- ordered Ga0.8Al0.2Sb (Cm): PET-MAD-S 1.6 (machine-learned potential) (remark: without LO-TO splitting) maximum zone-center phonon frequency (no LO-TO splitting) 320 cm^-1
- ordered Cd0.4Hg0.2Zn0.4Te (I-4m2): PET-MAD-S 1.6+D3(BJ) (machine-learned potential) (remark: without LO-TO splitting) maximum zone-center phonon frequency (no LO-TO splitting) 189 cm^-1
- Al2 Cd4 Y3 (C2/m): PET-OMat-S (machine-learned potential) (remark: without LO-TO splitting) maximum zone-center phonon frequency (no LO-TO splitting) 258 cm^-1
- As4 Au4 Sr1 (I4/m): PET-MAD-S 1.6 (machine-learned potential) (remark: without LO-TO splitting) maximum zone-center phonon frequency (no LO-TO splitting) 211 cm^-1